First-principles data

According to PBEsol, KAg2 [Imma] (on the lattice of KIn2) has a density of states N(E) averaged over approximately E_F ± 0.2 eV of 0.342 states/eV per atom.
At the HSE06+D3(BJ) level, Hf₂Te₆Ti [P3̄m1, No. 164] (-1% biaxial strain in the (0001) plane) shows a density of states N(E) averaged over approximately E_F ± 0.2 eV of 0.257 states/eV per atom, a strain energy per atom of 1.989 meV atom⁻¹ and an average in-plane stress (σ_xx + σ_yy)/2 (tensile > 0) of -1.038 GPa.
At the r²SCAN level, CuMoNi₂ [I4/mmm, No. 139] (on the lattice of MoPtNi2) shows a density of states N(E) averaged over approximately E_F ± 0.2 eV of 0.723 states/eV per atom, a mean Fermi velocity ⟨v_F⟩ of 2.296 10⁵ m/s, a DOS spin polarization near E_F of 37.21 %, a largest on-site spin moment of 0.457 μ_B, a polarization-averaged intraband plasma energy of 3.006 eV and a Drude ħω_p (ab-plane component) of 3.190 eV.
At the HSE06 level, AlMoNi₆ [P4/mmm, No. 123] shows a density of states N(E) averaged over approximately E_F ± 0.2 eV of 0.569 states/eV per atom.